{"compound": "(100)-oriented tetragonal InPt3 surface", "space_group": "I4/mmm, tetragonal", "system": "4.1 Å film", "method": "LDA", "γ_surf [J/m^2]": 2.03}
{"compound": "(110)-oriented tetragonal Ca4LaSe5 surface", "space_group": "I4/mmm, tetragonal", "system": "8.9 Å film", "method": "HISS", "calculated band-gap energy [eV]": 0.00}